DFT results

Formula, Symmetry, Case, Functional, Remark, Result
SnGeSi4, I-4m2, "(001) biaxial strain, ε = -2.25%", LDA, doubtful: the gap is so narrow that the bands may be crossed or inverted, calculated direct band gap 0.249 eV
MgLaCuAu, R3m, -, r2SCAN+SOC, -, cell volume per atom 22.2 Å³ per atom
Bi3S3Se2, I4/mmm, -, rVV10, -, crystallographic density Dx 6.926 g/cm^3; average nearest-neighbor distance 2.746 Å; a 4.354 Å; unit-cell parameter c 44.56 Å; average distance from the Se site to its 4 nearest neighbors 3.003 Å
L12 ZrPt3, Pm-3m, "(001) biaxial strain, ε = -0.75%", HSE06, -, calculated E_gap 0.00 eV